Simulation summary

Compound  System  Method  Remark  Result
α-quartz SiO<sub>2</sub>(10-10) with 7.6 vicinal silanols per nm²  etch step (*O)3Si(OH) + HF(g) + H2O(g) → (*O)2SiF(OH) + *OH + H2O(g) (HF breaking the Si-O back bond, with H2O as the proton's relay), 1.31 nm² surface cell  transition-state theory on HSE06-D3(BJ)//r²SCAN+rVV10  r2SCAN+rVV10 missed its lab check on barriers; a higher saddle may lie on the way  decadic logarithm of the barrier-crossing rate constant in s⁻¹ from the adsorbed state at 25 °C -23.9; decadic logarithm of the barrier-crossing rate constant in s⁻¹ from the adsorbed state at 250 °C -8.4; decadic logarithm of the barrier-crossing rate constant in s⁻¹ from the adsorbed state at 600 °C -0.2
(0001)-oriented β-Si<sub>3</sub>N<sub>4</sub> covered by NH<sub>2</sub> and NH species at respective areal densities of 6.0 and 6.0 per nm²  etch step (*N)2(*NH)GeF + HCl(g) → (*N)2GeClF···*NH2 (HCl adding across the Ge-N back bond (to *NH); Ge in place of the reacting Si atom), 1.50 nm² surface cell  transition-state theory on RPBE//r²SCAN+rVV10  r2SCAN+rVV10 missed its lab check on barriers; a higher saddle may lie on the way; a proton is already shared or passed in the adsorbed state  decadic logarithm of the barrier-crossing rate constant in s⁻¹ from the adsorbed state at 25 °C -6.0; decadic logarithm of the barrier-crossing rate constant in s⁻¹ from the adsorbed state at 250 °C 2.2; decadic logarithm of the barrier-crossing rate constant in s⁻¹ from the adsorbed state at 600 °C 6.6
Si<sub>0.5</sub>Ge<sub>0.5</sub>(100) surface with OH on the Si atom and H on the Ge atom of every dimer, on alternating sides of the dimer row  etch step (*Ge)2(*GeH)Si(OH) + HF(g) + H2O(g) → (*Ge)2SiF(OH) + *GeH2 + H2O(g) (HF breaking the Si-Ge dimer bond, with H2O as the proton's relay), at the silicon atom that originally has one 1.66 Å Si-O bond and 2.39, 2.39 and 2.46 Å Si-Ge bonds, losing the 2.46 Å bond, 1.22 nm² per cell  transition-state theory on rev-vdW-DF2//r²SCAN+rVV10  r2SCAN+rVV10 missed its lab check on barriers; one random arrangement of the alloy  decadic logarithm of the barrier-crossing rate constant in s⁻¹ from the adsorbed state at 25 °C -2.8; decadic logarithm of the barrier-crossing rate constant in s⁻¹ from the adsorbed state at 250 °C 2.8; decadic logarithm of the barrier-crossing rate constant in s⁻¹ from the adsorbed state at 600 °C 5.7
otherwise unpassivated Ge(001)-(2×1)  reaction SnH2* → Sn* + H2(g) (elimination from an adsorbed fragment; the group's H leaves with one of its own H atoms) bridging neighbouring atoms of two dimers in one row (Ge and Ge), 2.56 nm² surface cell  transition-state theory on HSE06-D3(BJ)//r²SCAN+rVV10  not checked against measurements; a state with two lone dangling bonds may have a lower, spin-polarized form; the surface rearranged as it relaxed  common logarithm of the reaction rate constant over the barrier (s⁻¹) at T = 300 °C 5.3; common logarithm of the reaction rate constant over the barrier (s⁻¹) at T = 400 °C 6.4; common logarithm of the reaction rate constant over the barrier (s⁻¹) at T = 500 °C 7.3
otherwise clean Si(001)-2×1, strained by −1.5% in its plane  reaction SiH2Cl* → SiH2* + Cl* (decomposition of an adsorbed fragment; the group's Cl moves to a surface Si atom that is three or more bonds from its site, and its Si atom bonds to a surface Si atom that is two bonds from its site) at the two atoms of one dimer (Si-SiH2Cl and Si-Cl), 2.29 nm² cell  transition-state theory on rev-vdW-DF2//r²SCAN+rVV10  r2SCAN+rVV10 missed its lab check on barriers; a state with two lone dangling bonds may have a lower, spin-polarized form; the reference surface relaxed to a lower form  common logarithm of the reaction rate constant over the barrier (s⁻¹) at T = 400 °C 8.6; common logarithm of the reaction rate constant over the barrier (s⁻¹) at T = 600 °C 9.3
hydroxylated α-Al<sub>2</sub>O<sub>3</sub>(0001) with 15.3 bridging OH/nm²  reaction W(CO)6 → W(CO)5* + CO (neutral ligand's displacement), 1.37 nm² surface cell  transition-state theory on HSE06-D3(BJ)//r²SCAN+rVV10  not checked against measurements; a lower path may exist  log k (base 10, s⁻¹) referenced to the adsorbed state, T = 300 °C -0.5; log k (base 10, s⁻¹) referenced to the adsorbed state, T = 400 °C 1.5